SiC [F-43m], B on Si's site at the perfect screw dislocation, Burgers vector 1/2⟨110⟩, line along ⟨110⟩, core structure: glide set, reconstructed with a double period, one defect per 12.3 Å of line by r2SCAN => nearest-neighbor distance of B in bulk, q = -1 1.77 Å, Lowdin charge of B, bulk defect in charge state -1 0.10 e